DFT results

| crystal | case | theory | remark | core-level O 1s binding energy (from the vacuum level of the adsorbate-free surface, calibrated to one measured line) [eV] | core-level O 1s binding-energy shift (relative to the substrate's own line) [eV] | initial-state part of the O 1s shift (relative to the substrate's own line) [eV] | final-state (screening) part of the O 1s shift (relative to the substrate's own line) [eV] |
|---|---|---|---|---|---|---|---|
| amorphous SiO2 with 4.1 OH per nm² | O atom (in C6H15O3Si; bonded to C and Si; one of 2 alike) of the adsorbed product of the step O-H* + Si(OEt)4 → O-Si(OEt)3* + EtOH, coverage 0.69 per nm² | r²SCAN ΔSCF on r²SCAN+rVV10 geometries | its lab check passed, but had no case like this; one small patch, and a learned potential made the glass; the surface is metastable, as it has a lower form; the product may have lower forms | 537.75 | -0.45 | -0.57 | 0.12 |